Simulation summary

| Compound | Case | Functional | Remark | ΔE relative to on-surface O [eV] |
|---|---|---|---|---|
| O absorbed interstitially just beneath the NiSi(010) surface with Ni/Si termination | b < a < c setting, least strongly bound O of an adlayer of 5.2 nm⁻² (3/cell), others kept on the surface, lowest-energy subsurface site ≤ 2.15 Å deep | rev-vdW-DF2 | this method missed its lab check on pure metals; a whole plane shifted sideways, so it may depend on the slab's size; metastable, as a structure with a displaced host atom lies lower | 1.81 |
| O absorbed interstitially just under the (111) surface of Pt | most favorable subsurface site in the top 2.15 Å for the most weakly adsorbed atom at a coverage of 10.6 O atoms per nm² (5 per supercell), the rest left on the surface | BEEF-vdW on rescaled rev-vdW-DF2 geometries | the same calculation in rev-vdW-DF2 missed its lab check on pure metals; the layer reconstructs the surface, and other reconstructions may be lower | 0.77 |
| subsurface interstitial O under the Cu(111) surface | the most weakly bound atom of an adsorbed layer of 9.9 O atoms/nm² (5 per cell), with the others left on the surface, most stable site up to 2.15 Å deep | rev-vdW-DF2 | this method missed its lab check on pure metals; the layer reconstructs the surface, and other reconstructions may be lower; a host atom moved far off its site; metastable, as a structure with a displaced host atom lies lower; reference state: metastable, as a structure with a displaced host atom lies over 1 eV lower | -0.72 |
| Si-terminated PtSi(011) with subsurface interstitial O | b < a < c setting, O coverage 1.3 nm⁻², lowest-energy site ≤ 2.37 Å deep | rev-vdW-DF2 | this method missed its lab check on pure metals; metastable, as a structure with a displaced host atom lies lower; reference state: metastable, as a structure with a displaced host atom lies lower | 1.47 |
| subsurface interstitial O under the ferromagnetic Co(0001) surface | the most weakly bound atom of an adsorbed layer of 4.2 O atoms/nm² (2 per cell), with the others left on the surface, most stable site 2.15 to 4.3 Å deep | r2SCAN+rVV10 on rescaled rev-vdW-DF2 geometries | the same calculation in rev-vdW-DF2 missed its lab check on pure metals | 2.43 |
| subsurface interstitial O under the Sc-terminated ScSi(010) surface | axes c < a < b, the most weakly bound atom of an adsorbed layer of 5.2 O atoms/nm² (3 per cell), with the others left on the surface, most stable site up to 2.15 Å deep | RPBE on rescaled rev-vdW-DF2 geometries | the same calculation in rev-vdW-DF2 missed its lab check on pure metals | 0.58 |
| Si-terminated Mo3Si(110) with subsurface interstitial O | O coverage 10.3 atoms/nm² (7 per cell), most weakly bound atom at its most stable site 2.15–4.3 Å below the surface, the rest staying adsorbed | BEEF-vdW on rescaled rev-vdW-DF2 geometries | the same calculation in rev-vdW-DF2 missed its lab check on pure metals | 3.20 |
| O absorbed interstitially just under the (111) surface of Pd | most favorable subsurface site in the top 2.15 Å for the most weakly adsorbed atom at a coverage of 15.1 O atoms per nm² (9 per supercell), the rest left on the surface | r2SCAN+rVV10 on rescaled rev-vdW-DF2 geometries | the same calculation in rev-vdW-DF2 missed its lab check on pure metals; a host atom moved far off its site; metastable, as a structure with a displaced host atom lies over 1 eV lower; reference state: metastable, as a structure with a displaced host atom lies over 1 eV lower | -1.16 |
| subsurface O_i at the N-terminated ε-TaN(10-11) surface | most favorable subsurface site in the top 2.15 Å for the most weakly adsorbed atom at a coverage of 4.8 O atoms per nm² (4 per supercell), the rest left on the surface | r2SCAN+rVV10 on rescaled rev-vdW-DF2 geometries | the same calculation in rev-vdW-DF2 missed its lab check on pure metals; metastable, as a structure with another adatom moved lies lower | 1.61 |
| Si-terminated TaSi2(10-12) with subsurface interstitial O | most favorable subsurface site in the top 2.15 Å for the most weakly adsorbed atom at a coverage of 9.8 O atoms per nm² (10 per supercell), the rest left on the surface | BEEF-vdW on rescaled rev-vdW-DF2 geometries | the same calculation in rev-vdW-DF2 missed its lab check on pure metals; reference state: metastable, as a structure with one of the layer's atoms under the surface lies lower | -0.27 |
| O absorbed interstitially just beneath the CoSi2(110) surface with Co/Si termination | O coverage 9.9 atoms/nm² (8 per cell), most weakly bound atom at its most stable site 2.15–4.3 Å below the surface, the rest staying adsorbed | BEEF-vdW on rescaled rev-vdW-DF2 geometries | the same calculation in rev-vdW-DF2 missed its lab check on pure metals | 2.55 |
| O absorbed interstitially just under the (111) surface of Ir | O coverage 15.5 atoms/nm² (9 per cell), most weakly bound atom at its most stable site 2.15–4.3 Å below the surface, the rest staying adsorbed | BEEF-vdW on rescaled rev-vdW-DF2 geometries | the same calculation in rev-vdW-DF2 missed its lab check on pure metals; reference state: metastable, as a structure with a displaced host atom lies lower | 2.02 |